First-principles data

Calculations on monoclinic BiSb3Se4Te2 in No. 8 with r2SCAN+D3(BJ) yield a unit cell dimension a of 19.93 Å, a length of lattice vector b of 4.136 Å, a c lattice constant of 7.188 Å, a density ρ of 6.465 g/cm³, an average nearest-neighbour interatomic distance of 2.834 Å and a cell angle beta (conventional cell) of 96.94 deg.
Calculations on a zinc substitutional on gallium (site 2 of 3) in orthorhombic MnGa6 in No. 63 (sublattice concentration 1/24) with r2SCAN meta-GGA yield a unit cell dimension a of 7.486 Å, a length of lattice vector b of 6.482 Å, a c lattice constant of 8.864 Å, a ⟨dNN⟩ (dopant site, 11-fold coordination) of 2.748 Å and a change in cell volume per atom of -0.378 %.
Calculations on Mg2Cd2STe3 in P1 with r2SCAN meta-GGA yield a unit cell dimension a of 4.465 Å, a length of lattice vector b of 7.736 Å and a c lattice constant of 7.758 Å.
With r2SCAN meta-GGA, we obtain for a gold substitutional on niobium in hexagonal NbB2 (sublattice concentration 1/8) a unit cell dimension a of 3.093 Å, a c lattice constant of 3.428 Å, a ⟨dNN⟩ (dopant site, 12-fold coordination) of 2.558 Å and a change in cell volume per atom of 2.992 %.
With r2SCAN meta-GGA, we obtain for C substituting for N (site 1 of 3) in HfNb2N3 in P-6m2 (1 in 24) a unit cell dimension a of 3.022 Å, a c lattice constant of 16.65 Å, a ⟨dNN⟩ (dopant site, 6-fold coordination) of 2.215 Å and a change in cell volume per atom of 0.231 %.
Calculations on a germanium substitutional on indium (next to 2 Ir) in orthorhombic BaIrIn4 in No. 51 (sublattice concentration 1/16) with r2SCAN meta-GGA yield a unit cell dimension a of 8.567 Å, a length of lattice vector b of 4.449 Å, a c lattice constant of 7.978 Å, a ⟨dNN⟩ (dopant site, 2-fold coordination) of 2.352 Å and a change in cell volume per atom of -1.287 %.
Calculations on rhombohedral CsSrF3 in No. 167 with r2SCAN meta-GGA yield a unit cell dimension a of 6.746 Å and a c lattice constant of 16.33 Å.
Calculations on a sodium substitutional on tellurium in alpha-TeO2 (x_Na = 25%) with r2SCAN meta-GGA yield a unit cell dimension a of 4.909 Å, a c lattice constant of 6.724 Å, a ⟨dNN⟩ (dopant site, 4-fold coordination) of 2.308 Å and a change in cell volume per atom of -10.90 %.
Calculations on monoclinic Cu3AsS3Se in No. 8 with r2SCAN meta-GGA yield a unit cell dimension a of 7.572 Å, a length of lattice vector b of 7.510 Å and a c lattice constant of 6.506 Å.
Calculations on orthorhombic La3Fe2Cu2Si4 in No. 71 with r2SCAN meta-GGA yield a unit cell dimension a of 4.132 Å, a length of lattice vector b of 4.202 Å and a c lattice constant of 23.71 Å.
With r2SCAN meta-GGA, we obtain for an antimony substitutional on magnesium in trigonal Ca2MgS3 in No. 164 (sublattice concentration 1/4) a unit cell dimension a of 3.980 Å, a c lattice constant of 9.550 Å, a ⟨dNN⟩ (dopant site, 6-fold coordination) of 2.835 Å and a change in cell volume per atom of 3.050 %.
Calculations on Cs3RbBr4 in I4/mmm with r2SCAN meta-GGA yield a unit cell dimension a of 7.234 Å and a c lattice constant of 14.45 Å.
Calculations on a silicon substitutional on arsenic in orthorhombic InGa2AsSb2 in No. 44 (x_Si = 20%) with r2SCAN meta-GGA yield a unit cell dimension a of 4.318 Å, a length of lattice vector b of 12.91 Å, a c lattice constant of 6.142 Å, a ⟨dNN⟩ (dopant site, 4-fold coordination) of 2.483 Å and a change in cell volume per atom of -0.355 %.
With DFT (PBEsol), we obtain for a zinc substitutional on indium (site 3 of 3) in tetragonal In7GaAs8 in No. 119 (sublattice concentration 1/14) a unit cell dimension a of 8.490 Å, a c lattice constant of 12.00 Å, a ⟨dNN⟩ (dopant site, 4-fold coordination) of 2.442 Å and a change in cell volume per atom of -1.860 %.
With r2SCAN meta-GGA, we obtain for Sc2Cd in Fmmm a unit cell dimension a of 4.565 Å, a length of lattice vector b of 4.566 Å, a c lattice constant of 13.23 Å, a density ρ of 4.873 g/cm³, an average nearest-neighbour interatomic distance of 3.112 Å and an average distance d_avg from Cd to the 12 nearest atoms of 3.151 Å.
Calculations on In substituting for Ag in AgAlTe2 in I-42d (1 in 8) with r2SCAN meta-GGA yield a unit cell dimension a of 6.489 Å, a c lattice constant of 12.01 Å, a ⟨dNN⟩ (dopant site, 4-fold coordination) of 3.124 Å and a change in cell volume per atom of 2.869 %.